{"compound": "tetragonal CaIn3 intermetallic", "space_group": "I4/mmm", "method": "DFT (r2SCAN)", "density of states at the Fermi level [per eV per atom]": 0.49}
{"compound": "LaPd6Sb3", "space_group": "P1", "method": "DFT (r2SCAN)", "density of states at the Fermi level [per eV per atom]": 0.45}
{"compound": "hexagonal yttrium rhodium germanide YRh6Ge4", "space_group": "P-6m2", "method": "DFT (r2SCAN)", "density of states at the Fermi level [per eV per atom]": 0.35}
{"compound": "monoclinic silver magnesium fluoride Ag4Mg2F9", "space_group": "C2/c", "method": "DFT (r2SCAN)", "density of states at the Fermi level [per eV per atom]": 0.43}
{"compound": "tetragonal Ti8Nb intermetallic", "space_group": "I4/mmm", "method": "DFT (r2SCAN)", "density of states at the Fermi level [per eV per atom]": 1.50}
{"compound": "tetragonal Pd4Pt5Cu intermetallic", "space_group": "P4/mmm", "method": "DFT (r2SCAN)", "density of states at the Fermi level [per eV per atom]": 1.46}
{"compound": "Ba2SrRuO6", "space_group": "Fm-3m", "method": "DFT (r2SCAN)", "density of states at the Fermi level [per eV per atom]": 0.64}
{"compound": "SrPdSi", "space_group": "P21/c", "method": "DFT (r2SCAN)", "density of states at the Fermi level [per eV per atom]": 0.26}
{"compound": "monoclinic ScZr6Fe2 intermetallic", "space_group": "C2/m", "method": "DFT (r2SCAN)", "density of states at the Fermi level [per eV per atom]": 0.82}
{"compound": "MgAg4Ga", "space_group": "P4/mmm", "method": "DFT (r2SCAN)", "density of states at the Fermi level [per eV per atom]": 0.24}
{"compound": "orthorhombic NiSbTe", "space_group": "Pmn21", "method": "DFT (r2SCAN)", "density of states at the Fermi level [per eV per atom]": 0.58}
{"compound": "YNi2Al3", "space_group": "P6/mmm", "method": "DFT (r2SCAN)", "density of states at the Fermi level [per eV per atom]": 0.47}
{"compound": "Mg8IrBi2", "space_group": "C2/m", "method": "DFT (r2SCAN)", "density of states at the Fermi level [per eV per atom]": 0.33}
{"compound": "tetragonal Mg2WPt9 intermetallic", "space_group": "P4/mmm", "method": "DFT (r2SCAN)", "density of states at the Fermi level [per eV per atom]": 0.60}
{"compound": "monoclinic Sc2Hf3Zr intermetallic", "space_group": "C2/c", "method": "DFT (r2SCAN)", "density of states at the Fermi level [per eV per atom]": 1.21}
{"compound": "orthorhombic strontium gallium silicide Sr3Ga2Si3", "space_group": "Cmcm", "method": "DFT (r2SCAN)", "density of states at the Fermi level [per eV per atom]": 0.44}